DFT results

Cr1 Ni1 P1 [Pnma]
functional: PBEsol+DMFT
remark: not the ground state
maximum PM-phase persistent d-shell moment: 1.541 Bohr magnetons
max. d-shell μ$_{inst}$: 2.469 Bohr magnetons
m*/m$_{band}$: 2.851

ordered Cd$_{0.5}$Hg$_{0.5}$Te [P2$_{1}$/c], atomically thin sheet, 2 layers
functional: r2SCAN+D3(BJ)
ionisation energy: 5.5 eV

(001)-oriented layered perovskite Sr$_{2}$VO$_{4}$ surface, 12.6 Å film
functional: DFT (PBEsol)
N(E) within ~0.2 eV of E$_{F}$: 0.371 states/eV per atom
near-E$_{F}$ spin polarization: 84.28 %

(11-20)-oriented Mg1 P2 Zn2 surface [P-3m1], 3.9 Å film
functional: TASK
electron affinity χ: 2.5 eV

Cl6 Cs1 In1 Mn1 [P312]
functional: vdW-DF2
remark: doubtful
directionally averaged hole effective mass (harmonic mean): 5.099 m_e

In1 N4 Zr5 [C2/m]
functional: optB88-vdW
theoretical VBM–CBM gap: 0.0 eV

CsRbO2Cl [Cm]
functional: r2SCAN meta-GGA
N(E) within ~0.2 eV of E$_{F}$: 1.836 states/eV per atom

(100)-oriented ordered Mg$_{0.5}$Cd$_{0.5}$S surface [Pna2$_{1}$], 10.6 Å film
functional: MS-PBEl
ionisation energy: 6.2 eV

Fe2Pd3Pt3 [Fmmm]
functional: GAM
remark: not the ground state
ΔH$_{f}$: -0.2 eV/atom

(100)-oriented Mo1 Pt2 surface [Immm], 5.5 Å film
functional: rev-vdW-DF2
remark: doubtful: it includes the strain energy of another functional's geometry
surface energy: 2.5 J/m2

GaAlBAs3 [Cm], (010) surface, 7.5 Å film
functional: r2SCAN meta-GGA
surface energy: 0.7 J/m2

Hf4 Ni3 Pd1 Ti4 [Pm]
functional: DFT (PBEsol)
volume: 17 Å³/atom

Ni1 Si3 Sr2 [Pmm2], point defect Fe$_{Ni}$, 1 in 4
functional: DFT (PBEsol)
substitutional energy: 1.2 eV

(11-20)-oriented Bi1 Cd1 Cl6 K1 surface [P312], 6.9 Å film
functional: AM05
remark: doubtful: it includes the strain energy of another functional's geometry
surface energy: 0.2 J/m2

Cd1 P1 Sb1 Sn1 [P1]
functional: HSE06 hybrid DFT
theoretical largest E$_{g}$ near the Fermi energy: 0.635 eV
theoretical E$_{gap}$ (HOMO-LUMO): 0.635 eV

(0001)-oriented Fe2 Mn1 Ni2 surface [R-3m], 4.0 Å film
functional: DFT (PBEsol)
N(E) within ~0.2 eV of E$_{F}$: 1.325 states/eV per atom
near-E$_{F}$ spin polarization: -81.72 %
max. atomic spin moment m$_{s}$: 3.244 Bohr magnetons

potassium hafnium hydride (K2HfH6) [P-62m], rubidium atom occupying a potassium lattice site, doped with 25% rubidium
functional: HSE06 hybrid DFT
cell length a: 6.419 angstrom
lattice parameter c: 3.280 angstrom
average distance from the impurity site to the 9 nearest atoms: 2.776 angstrom
relative variation of the volume per atom: 2.802 %

(001)-oriented Ni1 Si1 Zr1 surface [P4/nmm], 6.3 Å film
functional: r2SCAN meta-GGA
N(E) within ~0.2 eV of E$_{F}$: 0.457 states/eV per atom

PbSn4Te5 [C2/m]
functional: HISS
theoretical largest E$_{g}$ near the Fermi energy: 0.509 eV
theoretical E$_{gap}$ (HOMO-LUMO): 0.509 eV

HfZr2Rh3, (001) film, about 15 Å thick (on the ordered crystal's own axes), with Ni for the outermost Rh
functional: r2SCAN meta-GGA
N(E) within ~0.2 eV of E$_{F}$: 0.567 states/eV per atom

Br3 Cl3 Cs2 K1 Mo1 [Fmm2]
functional: revTPSS
net magnetic moment μ: 0.2 Bohr magnetons per atom

Mn1 V2 Zr1 [Immm]
functional: DFT (PBEsol)
volume: 14 Å³/atom

Pt2 S1 Se5 Sn1 [Cm]
functional: r2SCAN+D3(BJ)
cell length a: 19.26 angstrom
unit cell dimension b: 3.722 angstrom
lattice parameter c: 5.693 angstrom
mass per unit volume: 7.613 g/cm^3
average nearest-neighbor distance: 2.495 angstrom
β (conventional cell): 90.58 deg

ordered Sn$_{0.25}$Ge$_{0.75}$O$_{2}$ [C2], point defect In$_{Ge}$ (site 2 of 2), 1 in 6
functional: PBEsol+D3(BJ)
remark: doubtful: it includes the strain energy of another functional's geometry
substitutional energy: 3.3 eV

Ge4 In1 Pd3 Sr2 [P-4m2], neutral point defect v$_{Sr}$, 30-atom cell
functional: r2SCAN meta-GGA
N(E) within ~0.4 eV of E$_{F}$: 0.441 states/eV per atom

B2 Ta3 [P4/mbm]
functional: r2SCAN+SOC
N(E) within ~0.4 eV of E$_{F}$: 0.274 states/eV per atom

ordered Sc$_{4}$Sn$_{0.5}$Ge$_{1.5}$N [Amm2]
functional: PET-MAD-S 1.6 (machine-learned potential)
bulk modulus: 96 GPa

Sn5Ge7 [P2], neutral Sn vacancy (site 4 of 4), 24-atom cell
functional: r2SCAN meta-GGA
N(E) within ~0.4 eV of E$_{F}$: 0.248 states/eV per atom

MgCd5S4Te2 [Cm], neutral S vacancy (site 2 of 4), 36-atom cell
functional: r2SCAN meta-GGA
mean radial displacement of the defect's first coordination shell (positive outward): -0.218 angstrom
largest atomic shift in the host crystal: 0.735 angstrom

(101)-oriented Ca1 Fe2 Si2 surface [I4/mmm], 3.6 Å film
functional: HSE06 hybrid DFT
remark: doubtful: it includes the strain energy of another functional's geometry
surface energy: 1.5 J/m2

O4 Sr1 Y1 [C2/m]
functional: M11-L
N(E) within ~0.4 eV of E$_{F}$: 0.755 states/eV per atom

(100)-oriented Au4 In1 Sb2 Sn1 surface [I4/mmm], 8.5 Å film
functional: HSE06 hybrid DFT
WF: 4.4 eV